Calculated properties

According to r2SCAN meta-GGA, pyrochlore cadmium pyroantimonate has a bulk modulus of 178 GPa. At the r2SCAN meta-GGA level, dysprosium vanadate (DyVO4) [No. 88] (remark: 4f levels left out) shows an energy above the ground-state hull of 22 meV atom⁻¹ and a density of 6.54 g/cc. According to r2SCAN meta-GGA, Mg7In4 [P-6m2] has a C_abs/V of a small sphere in water (400–700 nm) of 6.8 μm²/μm³ and a C_abs/V of a small sphere in water (700–1350 nm) of 2.6 μm²/μm³. At the r2SCAN meta-GGA level, MgCu4Ga [No. 216] shows a Fermi-level density of states of 0.44 per eV per atom.